compound  symmetry  system  method  remark  ΔEf [eV per atom]
orthorhombic Zr6Zn5In intermetallic  Immm, No. 71  -  SevenNet-l3i5 (machine-learned potential)  -  -0.28
orthorhombic SnCd2K2Rb2Si  Amm2, No. 38  -  DFT (PBEsol)  -  -0.10
tetragonal nickel platinum silicide (Ni3Pt5Si4)  I-42m, No. 121  -  r2SCAN meta-GGA  -  -0.65
monoclinic Zn3Hg3S4Te2  Cm, No. 8  -  r2SCAN meta-GGA  -  -0.44
monoclinic Al2La2SiGeO10  C2, No. 5  -  OFR2  -  -2.99
Nb3VMo2Al2  C2  -  PET-OMAD-S (machine-learned potential)  -  -0.19
rhombohedral Sr4MgIn3 intermetallic  R-3m, No. 166  -  r2SCAN meta-GGA  -  -0.44
Ag8Cu  P-31m  -  SevenNet-l3i5 (machine-learned potential)  -  0.04
orthorhombic hafnium cobalt silicide (HfCoSi)  Pnma, No. 62  -  r2SCAN+rVV10  -  -0.82
orthorhombic RuRh3Co5 intermetallic  Fmm2, No. 42  -  DFT (PBEsol)  -  0.10
hexagonal rubidium manganese tribromide  P63/mmc, No. 194  -  SOGGA  not the ground state  -1.26
Ti3Fe5RuSi2Ge  Cm  -  PET-OMat-S+D3(BJ) (machine-learned potential)  -  -0.73
Pd7SnGe2  I4/mmm  -  HSE06 hybrid DFT  doubtful: it includes the strain energy of another functional's geometry  -0.67
Ti4Ta3NbTe4  I4mm  -  MACE-MPA-0 (machine-learned potential)  doubtful: it includes the strain energy of another functional's geometry  -0.44
Mg4Pt2GaGe  P-6m2  -  HSE06 hybrid DFT  doubtful: it includes the strain energy of another functional's geometry  -0.72
orthorhombic titanium iron ruthenium silicide (Ti3FeRu5Si3)  Imm2, No. 44  -  r2SCAN+rVV10  -  -0.89
Sr2Li3AgAl2Se8  P2  -  SevenNet-0 (machine-learned potential)  doubtful  -1.14
triclinic barium copper oxide (BaCuO4)  P-1, No. 2  -  HSE06 hybrid DFT  -  -1.07
Ta3Cu2  I4/mmm  -  HSE06 hybrid DFT  -  0.04
tetragonal Pt9CuZn2 intermetallic  P4/mmm, No. 123  -  HSE06 hybrid DFT  -  -0.34
La3ScH4I8  Imm2  -  r2SCAN+D3(BJ)  -  -1.59
Mg2Al2S2Se3  P-3m1  sheet, 1 layer  DFT-LDA  -  -1.15
Ti5Si3O  P63/mcm  -  r2SCAN+D3(BJ)-ATM  -  -1.35
tetragonal Pb3Sn5S2Se2Te4  I4mm, No. 107  -  PET-OMat-S (machine-learned potential)  -  -0.38